DFT results

carbon at the (11-22)[1-100] symmetric tilt grain boundary in hcp ruthenium (area per solute atom of 0.95 nm²) was studied in RPBE (remark: the same calculation in r2SCAN missed its lab check), where its lowest segregation energy, referenced to an interstitial site in bulk Ru (negative values favour segregation) equals -0.79 eV.